Calculated properties

harmonic transition-state theory on rev-vdW-DF2 predicts that Ru(CH2CHCH2)2* + H* → Ru(CH2CHCH2)* + CH3CHCH2* on Ru(0001) (remark: this method missed its lab check on barriers; the barrier may be far too high, as the path may not begin at the reactant's lowest pose) has a log10 of the forward reaction rate per site in s⁻¹ at unit coverages and 200 °C of -3.8, a log10 of the forward reaction rate per site in s⁻¹ at unit coverages and 300 °C of -0.7, a log10 of the forward reaction rate per site in s⁻¹ at unit coverages and 400 °C of 1.5 and a log10(k_rev/s⁻¹) at 300 °C, per site at unit coverages of 1.6.